aluminum-doped R3m InGaZnO₄ with a dopant concentration of 3.1×10²¹ cm⁻³ (25% of the zinc sites), crystal with Ga and Zn in separate layers, periodic array of neutral dopants, at the undoped r2SCAN lattice, no spin-orbit coupling
functional: LAK on r²SCAN geometries
remark: not checked against measurements
n/N_D: 1